Calculated properties

Task: estimate the PET-MAD-S 1.6 (machine-learned potential) result for the (11$\bar{2}$0) surface plane of ordered In$_{0.5}$Al$_{0.5}$Sb [R3m] (6.8 Å film).
Answer: surface formation energy 0.55 J/m2

Task: estimate the DFT (PBEsol) result for the (11-20) surface of In2Ga2AlSb5 [R3m] (4.5 Å film) (remark: doubtful: it includes the strain energy of another functional's geometry).
Answer: surface formation energy 0.42 J/m2

Task: estimate the PET-OMat-S (machine-learned potential) result for the (010) surface plane of Sb$_{2}$Te$_{3}$ [Immm] (6.2 Å film).
Answer: surface formation energy 0.12 J/m2

Q: What does PET-OMat-S (machine-learned potential) give for the (001) surface plane of C54 TiSi$_{2}$ [Fddd] (6.4 Å film)?
A: The surface formation energy is 1.72 J/m2.